Al(C2H5)Cp adsorbed on Al-terminated NiAl(100) | rev-vdW-DF2 (remark: an adsorbate's ring lies on the surface, and has nearly left its metal) | shortest aluminum-aluminum bond from adsorbate to surface: 2.77 Å | minimum adsorbate–surface C–Al distance: 2.03 Å | maximum Al-C bond length within the adsorbate: 2.03 Å | length of the longest C-C bond within the adsorbed species: 1.56 Å